## BaSrCa2Te8 in P422
PBEsol results
energy of mixing from BaCaTe4 and SrCaTe4 in the P4/nbm structure: 1.816 meV/atom